Within r2SCAN+D3(BJ), CaAg2ZnF8(010) surface (C2/m, #12) (film thickness 10.3 Å) is found to have a surface energy γ of 0.5 J m⁻².
Within SevenNet-0 (machine-learned potential), La2Al2PbGe3 (P3m1, #156) is found to have a VRH shear modulus G of 8.67 GPa, an isotropic Young's modulus in the Voigt–Reuss–Hill (VRH) scheme of 24.62 GPa, a highest Γ-point phonon frequency of the simulation cell of 235.3 cm^-1, a mixing enthalpy with respect to P-3m1 LaAlGe2 and P-3m1 LaAlPb2 of 29.01 meV/atom, a Voigt-Reuss-Hill Poisson ratio ν_VRH of 0.420 and an aggregate compressional wave velocity V_P of 3.205 km s⁻¹.
Hf2MoPd (P4/mmm, #123) was studied in MGGAC, where its N(E) within ~0.4 eV of E_F equals 0.641 states/eV per atom.
Within DFT (r2SCAN), a neutral missing sodium atom (site 1 of 2) in Na2PbCdCl6 (R3, #146) (30 atoms/cell) is found to have a total spin moment per cell of 0.986 μB and a maximum local spin moment of 0.159 μB.
A neutral missing nickel atom in Ca2Ni2Zn (Immm, #71) (pure-element reservoirs, 40-atom supercell) was studied in BLYP (remark: doubtful: it includes the strain energy of another functional's geometry), where its ΔE_f equals 1.0 eV.
Within DFT (PBEsol), a neutral F vacancy in CaRhAsF (P4/nmm) (32-atom cell, from the pure elements) is found to have a ΔE_f of 5.7 eV.
The (001) surface of BaPdZn2 (Cmcm) (11.3 Å film) was studied in DFT (r2SCAN), where its work function Φ equals 3.5 eV.
Be substituting for Mg in MgGeAs2 (I-42d) (1 in 10) was studied in hybrid DFT (HSE06) (remark: doubtful: it includes the strain energy of another functional's geometry), where its substitutional energy equals 0.9 eV.
Within hybrid DFT (HSE06), a (10-10) thin film of Nb2IrAl3 (thickness: approx. 9 Å, indexing: ordered cell) is found to have a work function Φ of 3.9 eV.
Within PET-OMAD-S (machine-learned potential), KIrSe2 (R-3m, #166) is found to have a VRH shear modulus G of 32.46 GPa, an isotropic Young's modulus in the Voigt–Reuss–Hill (VRH) scheme of 82.82 GPa, a single-crystal elastic constant C11 of 144.1 GPa, a single-crystal elastic constant C12 of 42.43 GPa, a single-crystal elastic constant C13 of 37.76 GPa and a single-crystal elastic constant C33 of 68.02 GPa.
TiMn2Pt3(010) surface (Cmmm, #65) (film thickness 5.9 Å) was studied in DFT (LDA) (remark: not the ground state), where its work function Φ equals 4.6 eV.
Within DFT (r2SCAN), MgAl2SnO6 (R3, #146) is found to have an atomic volume of 10 Å³/atom.
TaCo3 (I4/mmm, #139) was studied in hybrid DFT (HSE06), where its net magnetic moment μ equals 0.9 μ_B/atom.
Within r2SCAN-L, C40 TiSi2(11-20) surface (film thickness 8.6 Å) is found to have a N(E) within ~0.2 eV of E_F of 0.535 states/eV per atom.
Within DFT (PBEsol), RbAlSbH (R3m) (remark: doubtful) is found to have an effective mass of electrons of 0.38 m₀.
A neutral missing hafnium atom (next to 5 Ge, 5 Hf and 5 Ti) in Hf5Ti5Ge6 (Amm2, #38) (pure-element reservoirs, 32-atom supercell) was studied in DFT (r2SCAN), where its ΔE_f equals 3.2 eV.
Sb substituting for Si in tetragonal SiS2 (I-42d) (1 in 8) was studied in mBEEF, where its computed largest energy gap near the Fermi level equals 1.401 eV and its computed HOMO-LUMO gap equals 0.325 eV.
A neutral Si vacancy (site 3 of 4) in W3MoSi8 (P4/mmm) (48-atom cell) was studied in DFT (PBEsol), where its N(E) within ~0.4 eV of E_F equals 0.240 states/eV per atom.
Within hybrid DFT (HSE06), a (110) film of W6Ag (about 8 Å thick ({521} on the underlying cubic axes), with Ta for the outermost W) (remark: doubtful: this k-mesh is coarse for a metal) is found to have a work function Φ of 3.6 eV.
Zirconium substituting for titanium in Ti3Zn3N (Fd-3m, #227) (1 of 12 replaced) was studied in DFT (PBEsol), where its substitutional energy equals 0.1 eV.
Re substituting for Sr (9-fold site) in Ruddlesden–Popper Sr3Ti2O7 (I4/mmm) (1 in 12) was studied in DFT (r2SCAN) (remark: doubtful: two programs disagree under PBEsol), where its maximum local spin moment equals 0.491 μB.
Hf2ZrCoCu2Al3(010) surface (Amm2, #38) (film thickness 11.1 Å) was studied in DFT (PBEsol), where its work function Φ equals 3.6 eV.
FePd5Cu6(001) surface (Immm, #71) (film thickness 17.2 Å) was studied in GAM, where its N(E) within ~0.2 eV of E_F equals 0.599 states/eV per atom, its degree of spin polarisation around E_F equals -48.49 % and its maximum local spin moment equals 3.287 μB.
Within r2SCAN+D3(BJ)-ATM, cadmium substituting for germanium in Ge2N2O (Cm, #8) (1 of 12 replaced) (remark: doubtful: it includes the strain energy of another functional's geometry) is found to have a substitutional energy of 5.6 eV.